When monoclinic AgPd₅ (C2/m, no. 12) is calculated with DFT (PBEsol), the mean density of states in a window of roughly ±0.4 eV centred on EF is 1.473 states/eV per atom, the G_VRH is 52.16 GPa, the isotropic Young's modulus in the Voigt–Reuss–Hill (VRH) scheme is 143.2 GPa, the Poisson's ratio (Voigt–Reuss–Hill average) is 0.373, the polycrystalline longitudinal elastic wave velocity vl is 4.647 km s⁻¹ and the transverse wave speed cT in a polycrystalline solid is 2.092 km s⁻¹.
When the (101) tetragonal Al₃Rh₂Ir surface (P4/mmm, no. 123) (slab thickness = 11.3 Å) is calculated with DFT-LDA, the vacuum work function is 4.3 eV.
When a neutral O self-interstitial (Oᵢ) in tetragonal Zr₈C₄O (P-4m2, no. 115) (26-atom supercell, referenced to the pure elements) is calculated with SevenNet-l3i5 (machine-learned potential), the formation energy E_f is -4.7 eV.
When trigonal La₂Sr (P-3m1, no. 164) is calculated with r2SCAN+SOC, the mean density of states in a window of roughly ±0.2 eV centred on EF is 1.354 states/eV per atom and the mean magnitude of the group velocity on the Fermi surface is 2.379 10⁵ m/s.
When the (101) tetragonal Al₅Cu₄Rh surface (P4/m, no. 83) (slab thickness = 10.9 Å) is calculated with DFT (PBEsol), the vacuum work function is 4.4 eV.
When a neutral Ag vacancy (next to 11 Ag and 1 Sc) in ScAg8 (I4/mmm) (27-atom cell) is calculated with HSE06 hybrid DFT, the mean density of states in a window of roughly ±0.4 eV centred on EF is 0.373 states/eV per atom.
When the (110) tetragonal Sr₂SbBr surface (I4₁/amd, no. 141) (slab thickness = 9.2 Å) is calculated with HSE06 hybrid DFT, the calculated bandgap is 1.4 eV.
When As incorporated on the Te sublattice (AsTe) in rhombohedral Cd₂Mg₂S₃Te (R3m, no. 160) (1 in every 4 substituted) is calculated with r2SCAN meta-GGA (remark: doubtful: the moment doesn't fit the electron count, so bands are partly filled on this k-mesh), the total magnetization of the cell is 0.778 μB and the maximum local spin moment is 0.297 μB.
When monoclinic Nb₂PdSe₆ (C2/m, no. 12) is calculated with r2SCAN+rVV10, the formation energy per atom is -0.8 eV atom⁻¹.
When the (010) orthorhombic IrSbS surface (Pca2₁, no. 29) (slab thickness = 6.0 Å) is calculated with r2SCAN+rVV10, the EA is 4.6 eV.
When orthorhombic SnTiSi₂O₈ (Pmmm, no. 47) is calculated with DFT-LDA (remark: doubtful: it includes the strain energy of another functional's geometry), the formation energy per atom is -2.7 eV atom⁻¹.
We ran rVV10 on a neutral Be-site vacancy (VBe) (site 1 of 2) in triclinic Be₂H₃BO₅ (P1, no. 1) (33 atoms per supercell) and found that its calculated largest eigenvalue gap in the neighborhood of the Fermi level is 4.820 eV and its calculated HOMO-LUMO gap is 0.000 eV.
We ran DFT (PBEsol) on the (100) orthorhombic RuHfSi surface (Pnma, no. 62) (slab thickness = 12.7 Å) and found that its mean density of states in a window of roughly ±0.2 eV centred on EF is 0.680 states/eV per atom.
When the (11-20) hexagonal TiS surface (P6₃/mmc, no. 194) (slab thickness = 11.2 Å) is calculated with mBEEF, the vacuum work function is 3.9 eV.
We ran MACE-MPA-0 (machine-learned potential) on cubic SnCuPdNi (F-43m, no. 216) and found that its V/N is 15 A^3/atom.
We ran r2SCANh on HgZn2SeTe2 (P3m1) and found that its calculated largest eigenvalue gap in the neighborhood of the Fermi level is 0.531 eV and its calculated HOMO-LUMO gap is 0.531 eV.
We ran SevenNet-0 (machine-learned potential) on rhombohedral GaPd₂Ba (R-3m, no. 166) and found that its elastic stiffness coefficient c44 is 15.47 GPa, its Poisson's ratio (Voigt–Reuss–Hill average) is 0.348, its polycrystalline longitudinal elastic wave velocity vl is 3.398 km s⁻¹, its transverse wave speed cT in a polycrystalline solid is 1.640 km s⁻¹ and its ΘD (elastic) is 189.7 K.
We ran DFT (PBEsol) on monoclinic BaLi₄Sb₂ (C2/m, no. 12) and found that its lattice parameter a is 8.190 Å, its b-axis length is 4.730 Å, its mass per unit volume is 4.045 g/cm³, its average nearest-neighbor distance is 2.883 Å and its Sb–neighbour distance averaged over the 7 closest atoms is 2.871 Å.
When a neutral P-site vacancy (VP) in cubic YbP (Fm-3m, no. 225) (32 atoms per supercell) is calculated with r2SCAN meta-GGA, the average outward movement of the atoms coordinating the defect site is 0.125 Å and the largest atomic shift in the host crystal is 0.125 Å.
When trigonal HfNbCSn (P-3m1, no. 164) is calculated with r2SCAN meta-GGA, the mean density of states in a window of roughly ±0.4 eV centred on EF is 0.364 states/eV per atom.
We ran DFT (PBEsol) on Pb incorporated on the Na sublattice (PbNa) (site 1 of 2) in orthorhombic TlNa₄I₅ (Immm, no. 71) (1 in every 12 substituted) and found that its total magnetization of the cell is 1 μB and its maximum local spin moment is 0.321 μB.
When Ga incorporated on the In sublattice (GaIn) (site 5 of 8) in monoclinic In₈N₅P₃ (Pm, no. 6) (1 in every 16 substituted) is calculated with DFT (PBEsol), the mean density of states in a window of roughly ±0.4 eV centred on EF is 0.088 states/eV per atom.
When the (10-11) D024 Pd₃Zr surface (P6₃/mmc, no. 194) (slab thickness = 9.7 Å) is calculated with OFR2, the calculated bandgap is 0.0 eV.
We ran r2SCAN+rVV10 on a neutral Ag-site vacancy (VAg) in rhombohedral Ag₃K₃Sb₂ (R-3m, no. 166) (32-atom supercell, referenced to the pure elements) and found that its formation energy E_f is 1.1 eV.
When a (110) film of PtGe₂ (approximately 11 Å thick) is calculated with rMS-RPBEl, the calculated bandgap is 0.0 eV.
We ran DFT (PBEsol) on hexagonal Ga₆LaCa₂ (P6/mmm, no. 191) and found that its formation energy per atom is -0.6 eV atom⁻¹.
We ran DFT (PBEsol) on Bi incorporated on the Cd sublattice (BiCd) in tetragonal In₂CdO₄ (I4₁/amd, no. 141) (1 in every 4 substituted) and found that its ΔE_sub is 0.9 eV.
When trigonal Ti₂C (P-3m1, no. 164) is calculated with r2SCAN+rVV10, the formation energy per atom is -0.7 eV atom⁻¹.
We ran r2SCAN+D3(BJ) on Ge incorporated on the Cd sublattice (GeCd) in B1 CdS (1 in every 27 substituted) and found that its calculated largest eigenvalue gap in the neighborhood of the Fermi level is 1.077 eV and its calculated HOMO-LUMO gap is 1.077 eV. Experimentally, undoped CdS (wurtzite, zincblende) has a band gap of 2.42 eV (300 K, direct).
We ran r2SCAN meta-GGA on the (001) orthorhombic AuYSi surface (Pnma, no. 62) (slab thickness = 11.6 Å) (remark: doubtful: it includes the strain energy of another functional's geometry) and found that its E_surf is 1.6 J/m².
When rhombohedral BiMgO₃ (R-3, no. 148) is calculated with DFT-LDA, the direction-averaged hole mass mh (harmonic mean) is 1.708 mₑ.
When a sheet of NbS2 (R3m) (4 layers) is calculated with rVV10, the vacuum work function is 5.5 eV.